First-principles data

| Crystal | Symmetry | Functional | Formation enthalpy [eV/atom] |
|---|---|---|---|
| AgAlCCl4O | P-1 | r2SCAN+D3(BJ) | -1.23 |
| AlAs5Ga2Y2 | R3m | DFT (r2SCAN) | -0.69 |
| LaPd4Zn | F-43m | r2SCAN+D3(BJ) | -0.61 |
| Pt2RhSn | P4/mmm | PET-OMat-S (machine-learned potential) | -0.37 |
| BCd2Cl2CsO3 | R32 | DFT (r2SCAN) | -1.88 |
| Sc4NbTe4 | C2/m | DFT-PBEsol | -0.88 |
| CdPb4S4Se | R3m | DFT-PBEsol | -0.55 |
| BCCs | P63/mmc | DFT-PBEsol | 0.71 |